Simulation summary

C3A in I4/mmm, tetragonal, (001) slab / r2SCAN / surface energy 1.01 J/m^2
Ti4VN4 in I4/m / G₀W₀@r2SCAN / hot-electron lifetime at 2 eV (G0W0) 4.6 fs / inelastic mean free path (IMFP) of 2 eV electrons from G₀W₀ 0.8 nm / inelastic mean free path (IMFP) of 5 eV electrons from G₀W₀ 0.3 nm / hot-hole lifetime at 2 eV (G0W0) 4.8 fs / G0W0 hole inelastic mean free path at 2 eV 1.35 nm
NbSe2Cl2 in P-1, triclinic / r2SCAN's bands fitted to HSE06's (with spin-orbit coupling) / band-gap energy of the bands employed, from HSE06 with spin-orbit coupling (SOC) 1.87 eV
MAX-phase Ti2GaC, (20-21) slab / r2SCAN / surface energy 2.13 J/m^2
TiMnFe4 in F-43m, cubic / r2SCAN / V/N 12.9 Å³/atom
CdZn2O3 in Cc, monoclinic / Boltzmann equation in r2SCAN / proportion of κL due to wave-like phonon tunnelling at 300 K (Boltzmann equation, r2SCAN) 2.00 % / max-to-min anisotropy ratio of the phonon thermal conductivity at 300 K from r²SCAN BTE calculations 1.20 / lattice thermal conductivity along the least conductive direction at 300 K (BTE, r2SCAN) 9.17 W/(m K) / r2SCAN Boltzmann-equation mean phonon linewidth relative to frequency at 300 K 1.00 % / r2SCAN BTE lattice thermal conductivity at 300 K, averaged over x, y and z 10.15 W/(m K) / r²SCAN κl,avg at T = 300 K and grain size d = 20 nm 3.56 W/(m K)
Ac3Zn2Si4 in C2/m, monoclinic / r2SCAN+rVV10 / formation energy -0.69 eV atom⁻¹
Ce2PtGa in Amm2 / r2SCAN / maximum magnetic moment on an individual atom 0.97 Bohr magnetons / net magnetization 0.00 T / Fermi-level spin polarization magnitude 0.00 % / min(E_non-FM) − EFM -5 meV per magnetic atom
NdBiO2Cl2 in P4mm, tetragonal / r2SCANh / crystal density 6.80 g/cm^3 / energy above the lowest-energy combination of other phases 1 meV atom⁻¹
FeCo5Al4 in P4/mmm, (110) surface / r2SCAN / surface energy 2.33 J/m^2
NaZn4Sb3 in P63/mmc, (0001) surface / r2SCAN+rVV10 / work function φ 1.99 eV
W3Al2Si4 in C2, monoclinic / r2SCAN / V/N 13.9 Å³/atom